Calculated properties

Calculations on a neutral Al interstitial in YPdAl (space group Pnma) (24-atom cell, from the pure elements) with r²SCAN yield a formation energy E_f of 2.09 eV.
Calculations on a neutral palladium-on-gallium antisite defect (PdGa) (site 1 of 3) in tetragonal Ba2PdAu3Ga4 (space group P-4m2) (30-atom host supercell, chemical potentials taken from the elemental phases) with PET-OMat-S (machine-learned potential) yield a formation energy E_f of 0.18 eV.
With r²SCAN, we obtain for a neutral tantalum-on-titanium antisite defect (TaTi) (site 3 of 3) in trigonal Ti3Ta4SiC4 (space group P3m1) (48-atom host supercell, chemical potentials taken from the elemental phases) a formation energy E_f of 0.71 eV.
Calculations on a neutral copper-on-magnesium antisite defect (CuMg) in trigonal SrMgCu2Si2 (space group P-3m1) (24-atom host supercell, chemical potentials taken from the elemental phases) with r2SCAN+SOC (remark: doubtful: it includes the strain energy of another functional's geometry) yield a formation energy E_f of 0.81 eV.
With MACE-MPA-0 (machine-learned potential), we obtain for a neutral carbon-on-silicon antisite defect (CSi) (site 3 of 7) in orthorhombic Si13C (space group Imm2) (28-atom host supercell, C-rich regime) a formation energy E_f of 1.88 eV.
Calculations on a neutral missing arsenic atom (VAs) (site 2 of 5) in trigonal Al6As5Sb (space group P3m1) (48-atom host supercell, chemical potentials taken from the elemental phases) with rev-vdW-DF2 (remark: doubtful: it includes the strain energy of another functional's geometry) yield a formation energy E_f of 3.56 eV.
With PET-OMAD-S (machine-learned potential), we obtain for a neutral magnesium-on-lead antisite defect (MgPb) (site 2 of 2) in monoclinic MgPb2SnTe4 (space group P2/m) (32-atom host supercell, chemical potentials taken from the elemental phases) a formation energy E_f of -0.65 eV.
With PBEsol, we obtain for a neutral missing ruthenium atom (VRu) (site 3 of 4) in tetragonal TaRu2RhAl2 (space group P4mm) (48-atom host supercell, chemical potentials taken from the elemental phases) (remark: doubtful) a formation energy E_f of 1.56 eV.
Calculations on a neutral copper-on-yttrium antisite defect (CuY) (18-fold site) in orthorhombic Y2Pt5Cu5 (space group Pmmm) (24-atom host supercell, chemical potentials taken from the elemental phases) with HSE06 (remark: doubtful: it includes the strain energy of another functional's geometry) yield a formation energy E_f of 4.46 eV.
Calculations on a neutral yttrium-on-gallium antisite defect (YGa) (8-fold site) in tetragonal YRh4NiGa2 (space group P4/mmm) (32-atom host supercell, chemical potentials taken from the elemental phases) with PET-OMat-S (machine-learned potential) yield a formation energy E_f of 0.66 eV.
With SevenNet-0 (machine-learned potential), we obtain for a neutral missing fluorine atom (VF) in trigonal potassium germanium fluoride (27-atom host supercell, chemical potentials taken from the elemental phases) a formation energy E_f of 4.18 eV.
Calculations on a neutral Cd vacancy (next to 2 S and 2 Se) in Cd3Zn2S3Se2 (space group Imm2) (30-atom cell, from the pure elements) with PBEsol yield a formation energy E_f of 3.05 eV.
Calculations on a neutral Sn-on-Nb antisite (site 5 of 6) in Nb14PtSn (space group Cmmm) (32-atom cell, from the pure elements) with PBEsol yield a formation energy E_f of -0.23 eV.
Calculations on a neutral missing magnesium atom (VMg) in tetragonal MgHgTe2 (space group P-4m2) (32-atom host supercell, chemical potentials taken from the elemental phases) with PBEsol+D3 (remark: doubtful) yield a formation energy E_f of 2.96 eV.
With PBEsol, we obtain for a neutral Sr vacancy in Sr2Zn3Ga5 (space group P-4m2) (30-atom cell, from the pure elements) a formation energy E_f of 3.27 eV.
With r2SCAN+rVV10, we obtain for a neutral H vacancy in CoC6N6H3 (space group P-31m) (32-atom cell, from the pure elements) a formation energy E_f of 3.75 eV.
With HSE06, we obtain for a neutral missing sulfur atom (VS) (3-fold site) in rhombohedral CaHf4S8 (space group R-3m) (26-atom host supercell, chemical potentials taken from the elemental phases) (remark: doubtful: it includes the strain energy of another functional's geometry) a formation energy E_f of 4.35 eV.
Calculations on a neutral La vacancy in LaScSn6 (space group P4/mmm) (32-atom cell, from the pure elements) with r2SCAN+D3(BJ)+SOC (remark: doubtful: it includes the strain energy of another functional's geometry) yield a formation energy E_f of 2.82 eV.
With r2SCAN+rVV10, we obtain for a neutral missing gallium atom (VGa) (4-fold site) in orthorhombic zinc gallium oxide (ZnGa2O4) (space group Imma) (28-atom host supercell, chemical potentials taken from the elemental phases) a formation energy E_f of 9.09 eV.
With PET-OMat-S (machine-learned potential), we obtain for a neutral Ni vacancy in Y3Ni2Zn (space group P4/mmm) (24-atom cell, from the pure elements) a formation energy E_f of 1.11 eV.
Calculations on neutral interstitial nitrogen (N_i) in rhombohedral indium gallium zinc oxide (InGaZnO4) (space group R3m) (28-atom host supercell, chemical potentials taken from the elemental phases) with r²SCAN yield a formation energy E_f of 4.84 eV.
With LDA, we obtain for a neutral Nb-on-Mo antisite in Nb4MoCN4 (space group P3m1) (40-atom cell, from the pure elements) (remark: doubtful: it includes the strain energy of another functional's geometry) a formation energy E_f of -0.96 eV.
With HSE06, we obtain for a neutral missing oxygen atom (VO) (site 2 of 4) in monoclinic potassium lutetium double tungstate (24-atom host supercell, chemical potentials taken from the elemental phases) (remark: doubtful: it includes the strain energy of another functional's geometry) a formation energy E_f of 5.52 eV.
With PBEsol, we obtain for a neutral missing oxygen atom (VO) (site 1 of 8) in monoclinic TiGeO4 (space group Cm) (36-atom host supercell, chemical potentials taken from the elemental phases) a formation energy E_f of 4.16 eV.